P on Si's site near the interface of SiO2 on Si(001) (model 3), 1.5 Å into the amorphous SiO2 from interface 2, at a site bonded to 4 O by HISS (remark: one site in one model; shallow levels aren't counted) → stable charge across the gap of Si 1 e
V_Si with 2 H atoms added, near the interface of HfSiO$_{4}$ on Si(001), 3.1 Å into the Si from interface 1, the upper (001) face of Si against HfSiO4 by DFT-r2SCAN (remark: one site in one model; shallow levels aren't counted; includes a wider rearrangement of the stack) → stable charge across the gap of Si 0.00 e